First-principles data

a single Co adatom on Si(100)-(2×1), with one H on each dimer atom, including any reaction with the surface; HSE06+D3(BJ)//r2SCAN+rVV10 (remark: the same calculation in r2SCAN+rVV10 missed its lab check; it reacts with the surface, and a lower structure may well be missing); adatom binding energy Eb, free-atom reference (positive = bound): 2.08 eV